{"compound": "Y3N", "space_group": "R-3c, No. 167", "method": "vdW-DF-cx", "cell volume per atom [Å³ per atom]": 22.7}
{"compound": "Na2AlGaSe4", "space_group": "I-42m, No. 121", "method": "vdW-DF-C09", "cell volume per atom [Å³ per atom]": 22.4}
{"compound": "VBiO5", "space_group": "C2/c, No. 15", "system": "+1.5% biaxial strain in the (001) plane, other dimensions held", "method": "GGA-PBEsol", "lowest ω_opt(Γ) (< 0 if imaginary) [1/cm]": 39.00}
{"compound": "V2GaC MAX phase", "system": "+2.4% uniaxial strain along [11-20]", "method": "LDA", "cell volume per atom [Å³ per atom]": 11.5}
{"compound": "Fe2PtPd", "space_group": "Cmmm, No. 65", "method": "BLYP", "magnetic moment [μB/atom]": 1.65}
{"compound": "AlB3N3As", "space_group": "R3m, No. 160", "method": "PET-OMAD-S (machine-learned potential)", "C11 [GPa]": 217.1, "C12 [GPa]": 252.6, "C13 [GPa]": 116.6, "C33 [GPa]": 514.9, "C44 [GPa]": 84.35}
{"compound": "CoIr3Sb4Te4", "space_group": "R3", "method": "HSE", "unit-cell edge length a [Å]": 8.996, "unit cell dimension c [Å]": 11.04, "volumetric mass density [g/cm³]": 10.51, "mean nearest-neighbor separation [Å]": 2.608}
{"compound": "GaAlBSb3", "space_group": "Cm, No. 8", "method": "GGA-PBEsol", "DOS near E_F (about ±0.4 eV) [states/eV per atom]": 0.068, "frequency of the highest optical mode at Γ in the computed cell [1/cm]": 537.5}
{"compound": "Ba2CuZnGa2", "space_group": "P-6m2", "method": "r²SCAN", "electron-phonon resistivity at 300 K [μΩ cm]": 65.6}
{"compound": "MgScCo2Ni2", "space_group": "Imm2, No. 44", "method": "LDA", "magnetic moment [μB/atom]": 0.35}
{"compound": "Sc2RuMg2", "space_group": "I4/mmm, No. 139", "method": "HSE", "remark": "without LO-TO splitting", "highest-frequency Γ mode without LO–TO splitting [1/cm]": 307}
{"compound": "Zn3HgSe2STe", "space_group": "Pm, No. 6", "method": "PET-OMat-S (machine-learned potential)", "ΔE_f [eV atom⁻¹]": -0.50}
{"compound": "BeAl2SiAs4", "space_group": "I-42m, No. 121", "method": "r²SCAN", "static dielectric constant ε_0": 10.6}
{"compound": "In4AsP3", "space_group": "Pm-3m, No. 221", "system": "+1% uniaxial strain along [110]", "method": "GFN1-xTB (tight binding)", "lowest ω_opt(Γ) (< 0 if imaginary) [1/cm]": 31.57}
{"compound": "iron pernitride", "space_group": "Pnnm, No. 58", "method": "AM05", "magnetic moment [μB/atom]": 0.00}
{"compound": "CaYTiPt2", "space_group": "I-4m2, No. 119", "method": "GGA-PBEsol", "C33 [GPa]": 134.8, "C44 [GPa]": 20.61, "isotropically averaged Drude plasma energy [eV]": 2.633, "free-carrier plasma energy in the ab plane [eV]": 2.713, "c-axis Drude plasma frequency [eV]": 2.467, "ρ × λ (directional average) [10⁻¹⁶ Ω m²]": 18.88}